rev-vdW-DF2 predicts that surface reaction Al(CH3O)(CH3)* → Al(CH3)* + CH3O* over Al-terminated D0_23-ZrAl3(110) (remark: this method puts whole depositions too far uphill) has a ΔE_rxn (species adsorbed separately) of 0.16 eV.
r²SCAN on r²SCAN+rVV10 geometries gives the reaction Ta-N + HBr → Ta-Br + H-N of one molecule with one Ta-N bond in amorphous phase of Ta3N5 (attack on Ta bonded to 6 N, cleaving one typical 2.18 Å bond to N that links 3 Ta, at 92° and 95° to that bond) (remark: the same calculation in r2SCAN+rVV10 missed its lab check on reaction energies; a learned potential made the glass; other bonds change too; the search is unsure in glasses with a metal; the molecule falls apart with no barrier; the attacked bond doesn't fully break; the energy may include a settling of the glass) a reaction energy ΔE referenced to the isolated molecule and the bare glass, negative if favorable of 2.61 eV.
PBE0-D3(BJ) on r²SCAN+rVV10 geometries gives the reaction In-O + H2S → In-SH + H-O of one molecule with one In-O bond in amorphous phase of InGaZnO4 (at one 2.09 Å bond chosen for a low-lying TS, where the attacked In has 5 O neighbors and the leaving O has 1 Zn and 2 In, at 93° and 132° to the bond) (remark: the same calculation in r2SCAN+rVV10 missed its lab check on reaction energies; a learned potential made the glass; other bonds change too; the search is unsure in glasses with a metal; the molecule falls apart with next to no barrier; includes a lasting rearrangement of the glass) a reaction energy ΔE referenced to the isolated molecule and the bare glass, negative if favorable of -0.26 eV.
r²SCAN+rVV10//rev-vdW-DF2 predicts that decomposition of adsorbed Hf(NH)Cl2 to adsorbed HfCl2 and adsorbed NH on Hf/N-terminated HfN(100) (remark: this method puts whole depositions too far uphill) has a ΔE_rxn (species adsorbed separately) of 1.47 eV.
rev-vdW-DF2 predicts that the reaction SiH2CH3* → CH3* + SiH2* on Pt(111) (remark: not checked against measurements) has a ΔE_rxn (species adsorbed separately) of -0.53 eV.
RPBE//rev-vdW-DF2 predicts that the reaction Mo((CH3)3CN)2(HN(CH3)2)(NH)* → Mo((CH3)3CN)2(NH)* + HN(CH3)2* on Mo/N-terminated β-Mo2N(001) (remark: this method puts whole depositions too far uphill) has a ΔE_rxn (species adsorbed separately) of -0.95 eV.
optB88-vdW//rev-vdW-DF2 predicts that the reaction Al(Me-amd)I* → AlI* + Me-amd* on Al-terminated NiAl(100) (Me-amd: N,N'-dimethylacetamidinate) (remark: this method puts whole depositions too far uphill) has a ΔE_rxn (species adsorbed separately) of -0.12 eV.
RPBE//r²SCAN+rVV10 gives the etch step (*Ge)GeH(OH)2 → *GeH + Ge(OH)2(g) (Ge(OH)2 leaving) on H-covered Ge(111) with one adatom bound to each topmost Ge (computational cell spanning 1.25 nm² in the surface plane) (remark: r2SCAN+rVV10 missed its lab check on desorption) an energy change on reaction to the separated products of 0.15 eV and a desorption energy E_des of the volatile product of -0.11 eV.
r²SCAN+rVV10//rev-vdW-DF2 predicts that the reaction Al(CH3CH(CH2)CH3)3Cl* → Al(CH3CH(CH2)CH3)3* + Cl* on Al-terminated RuAl(100) (remark: this method puts whole depositions too far uphill) has a ΔE_rxn (species adsorbed separately) of -0.10 eV.
optB88-vdW//rev-vdW-DF2 gives the reaction CHCCHCC* → CHCCHC* + C* on Ir(100) (remark: not checked against measurements) a ΔE_rxn (species adsorbed separately) of -0.55 eV.
r²SCAN+rVV10//rev-vdW-DF2 gives the reaction Ti(CH3CH(CH3)O)* → Ti(CH3C(CH3)O)* + H* on Si/Ti-terminated Ti5Si3(0001) (remark: this method puts whole depositions too far uphill; run without spin, with rev-vdW-DF2's change with spin added; the program warned about an electronic state) a ΔE_rxn (species adsorbed separately) of -1.07 eV.
r²SCAN+rVV10//rev-vdW-DF2 gives AlH3I* dissociating to AlH3* + I* on Al/Cu-terminated η2-CuAl(001) (b < c < a) (remark: this method puts whole depositions too far uphill) a ΔE_rxn (species adsorbed separately) of 0.13 eV.
optB88-vdW//rev-vdW-DF2 gives the reaction Al(iPr-amd)(C2H5)* → Al(C2H5)* + iPr-amd* on Al/Cu-terminated θ-CuAl2(101) (iPr-amd: N,N'-diisopropylacetamidinate) (remark: this method puts whole depositions too far uphill) a ΔE_rxn (species adsorbed separately) of 0.48 eV.
r²SCAN+rVV10//rev-vdW-DF2 gives Co(CH2CHCH2)* dissociation to Co(CH2CHCH)* + H* on the CoSi2(110) surface exposing both Co and Si (remark: this method puts whole depositions too far uphill) a ΔE_rxn (species adsorbed separately) of -0.01 eV.
r²SCAN+rVV10 predicts that the etch step SF6(g) → 2 F (each on 1 Ta) + SF4 (on 1 Ta), where the SF4 is held only through its F, with no bond from its S to the surface (SF6 breaking its S-F bond) on bare (100) facet of TaC (simulation cell with a 1.29 nm² cross-section parallel to the surface) (remark: not checked against measurements) has a reaction energy with the separated reactants as the zero of energy of -5.61 eV.
r²SCAN+rVV10//rev-vdW-DF2 gives the reaction SiH2Cl2* → SiHCl2* + H* on Si-terminated IrSi(011) (axes b < a < c) precovered with 2.5 CH2CHCH2 per nm² (1.57 nm² of surface per periodic cell) (remark: not checked against measurements) a ΔE_rxn (species adsorbed separately) of -1.81 eV.